First-principles data

crystal & symmetry & case & functional & remark & formation energy [eV] \\
\hline
SnSi5 & P3m1 & neutral H interstitial, 36-atom cell, Sn-rich & DFT (LDA) & doubtful: it includes the strain energy of another functional's geometry & 1.12 \\
Hf4S7Se & - & neutral S vacancy (site 2 of 7) in a sheet, 36-atom cell, from the pure elements & DFT-PBEsol & doubtful & 3.32 \\
monoclinic Mg$_2$Zn$_2$Se$_3$Te & Cm & neutral V$_{\mathrm{Te}}$, 32-atom supercell, referenced to the pure elements & DFT (r2SCAN) & - & 3.40 \\
tetragonal ordered Hg$_{0.5}$Zn$_{0.5}$Se & P$\bar{4}$m2 & neutral O$_{\mathrm{i}}$, 32-atom supercell, referenced to the pure elements & DFT (r2SCAN) & - & 0.05 \\
trigonal Hf$_2$Zr$_2$S$_5$Se$_3$ & P3m1 & neutral Li$_{\mathrm{i}}$, 36-atom supercell, referenced to the pure elements & DFT-PBEsol & doubtful: it includes the strain energy of another functional's geometry & -1.63 \\
InAlS3 & C2/m & neutral Al-on-In antisite, 30-atom cell, from the pure elements & DFT (LDA) & doubtful: it includes the strain energy of another functional's geometry & -1.17 \\
Y2TeS & P63/mmc & neutral Te interstitial, 32-atom cell, from the pure elements & r²SCAN+SOC & doubtful: it includes the strain energy of another functional's geometry & 3.70 \\
tetragonal ZrPtPd$_2$ & P4/mmm & neutral V$_{\mathrm{Pt}}$, 32-atom supercell, referenced to the pure elements & SCAN+rVV10 & doubtful: it includes the strain energy of another functional's geometry & 3.03 \\
Ga2SSe2 & Cm & neutral H interstitial, 30-atom cell, from the pure elements & MACE-MPA-0 (machine-learned potential) & - & -0.15 \\
trigonal IrPd$_2$Te$_6$ & P$\bar{3}$1m & neutral V$_{\mathrm{Pd}}$, 27-atom supercell, referenced to the pure elements & r²SCAN+SOC & doubtful: it includes the strain energy of another functional's geometry & 1.47 \\
tetragonal K$_2$TeI$_4$ & I4/mmm & neutral V$_{\mathrm{K}}$, 28-atom supercell, referenced to the pure elements & DFT (LDA) & doubtful: it includes the strain energy of another functional's geometry & 3.36 \\
monoclinic KTcCl$_3$ & Cc & neutral Tc$_{\mathrm{i}}$, 40-atom supercell, referenced to the pure elements & r²SCAN+rVV10 & doubtful: it includes the strain energy of another functional's geometry & 3.06 \\
orthorhombic V$_2$WSi$_6$ & C222 & neutral vanadium on the Si site (10-fold site), 36-atom supercell, referenced to the pure elements & hybrid DFT (HSE06) & doubtful: it includes the strain energy of another functional's geometry & 1.17 \\
BaThP2O8 & C2/c & neutral O vacancy (site 2 of 4), 48-atom cell, from the pure elements & SevenNet-0 (machine-learned potential) & - & 5.01 \\
tetragonal BeInAlSe$_4$ & I$\bar{4}$ & neutral Al$_{\mathrm{In}}$, 56-atom supercell, referenced to the pure elements & hybrid DFT (HSE06) & doubtful: it includes the strain energy of another functional's geometry & -0.76 \\
rhombohedral Y$_8$Sb$_3$PTe$_4$ & R$\bar{3}$m & neutral V$_{\mathrm{Y}}$ (next to 1 P, 2 Sb and 3 Te), 32-atom supercell, referenced to the pure elements & DFT-PBEsol & - & 2.38 \\